DFT results

With Boltzmann equation in PET-OMat, on a structure that the potential relaxed and DFT didn't, we obtain for orthorhombic NaGd₂Se₃ (space group Immm) (temperature: 300) a mean width of the phonons, as a share of their frequency, at 300 K by the Boltzmann equation in a learned potential of 2.02 %, a share of the lattice thermal conductivity that is tunnelling between modes at 300 K by the Boltzmann equation in a learned potential of 1.29 %, a share of the heat-carrying phonons' scattering that is by four-phonon collisions at 300 K by the Boltzmann equation in a learned potential of 10.4 % and a free path beyond which half of the heat is carried at 300 K by the Boltzmann equation in a learned potential of 63.1 nm.
With Boltzmann equation in PET-OMat, on a structure that the potential relaxed and DFT didn't, we obtain for BaMnTeO6 (space group P312) (temperature: 300) a mean width of the phonons, as a share of their frequency, at 300 K by the Boltzmann equation in a learned potential of 1.10 %, a share of the lattice thermal conductivity that is tunnelling between modes at 300 K by the Boltzmann equation in a learned potential of 3.00 %, a share of the heat-carrying phonons' scattering that is by four-phonon collisions at 300 K by the Boltzmann equation in a learned potential of 8.0 % and a free path beyond which half of the heat is carried at 300 K by the Boltzmann equation in a learned potential of 17.0 nm.
With Boltzmann equation in PET-MAD, on a structure that the potential relaxed and DFT didn't, we obtain for BaNb4O10 (space group P1) (temperature: 300) a mean width of the phonons, as a share of their frequency, at 300 K by the Boltzmann equation in a learned potential of 3.05 %, a share of the lattice thermal conductivity that is tunnelling between modes at 300 K by the Boltzmann equation in a learned potential of 15.49 %, a share of the heat-carrying phonons' scattering that is by four-phonon collisions at 300 K by the Boltzmann equation in a learned potential of 9.4 % and a free path beyond which half of the heat is carried at 300 K by the Boltzmann equation in a learned potential of 9.0 nm.
Calculations on Pb2Ti3O8 (space group C2/m) (temperature: 300) with Boltzmann equation in PET-MAD, on a structure that the potential relaxed and DFT didn't yield a mean width of the phonons, as a share of their frequency, at 300 K by the Boltzmann equation in a learned potential of 8.60 %.
Calculations on rhombohedral Sn₅Te₆ (space group R3̄m) (temperature: 300) with Boltzmann equation in PET-MAD, on a structure that the potential relaxed and DFT didn't yield a mean width of the phonons, as a share of their frequency, at 300 K by the Boltzmann equation in a learned potential of 2.02 %, a share of the lattice thermal conductivity that is tunnelling between modes at 300 K by the Boltzmann equation in a learned potential of 12.49 %, a share of the heat-carrying phonons' scattering that is by four-phonon collisions at 300 K by the Boltzmann equation in a learned potential of 11.7 % and a free path beyond which half of the heat is carried at 300 K by the Boltzmann equation in a learned potential of 13.9 nm.
Calculations on La5B2N6 (space group C2/m) (temperature: 300) with Boltzmann equation in PET-MAD, on a structure that the potential relaxed and DFT didn't yield a mean width of the phonons, as a share of their frequency, at 300 K by the Boltzmann equation in a learned potential of 2.22 %, a share of the lattice thermal conductivity that is tunnelling between modes at 300 K by the Boltzmann equation in a learned potential of 5.45 %, a share of the heat-carrying phonons' scattering that is by four-phonon collisions at 300 K by the Boltzmann equation in a learned potential of 7.5 % and a free path beyond which half of the heat is carried at 300 K by the Boltzmann equation in a learned potential of 44.0 nm.
Calculations on rhombohedral Sn₄GeTe₄Se (space group R3m) (temperature: 300) with Boltzmann equation in PET-MAD, on a structure that the potential relaxed and DFT didn't yield a mean width of the phonons, as a share of their frequency, at 300 K by the Boltzmann equation in a learned potential of 8.90 %.
Calculations on orthorhombic NaGd₂Te₃ (space group Immm) (temperature: 300) with Boltzmann equation in PET-OMat, on a structure that the potential relaxed and DFT didn't yield a mean width of the phonons, as a share of their frequency, at 300 K by the Boltzmann equation in a learned potential of 2.79 %, a share of the lattice thermal conductivity that is tunnelling between modes at 300 K by the Boltzmann equation in a learned potential of 1.74 %, a share of the heat-carrying phonons' scattering that is by four-phonon collisions at 300 K by the Boltzmann equation in a learned potential of 13.9 % and a free path beyond which half of the heat is carried at 300 K by the Boltzmann equation in a learned potential of 47.3 nm.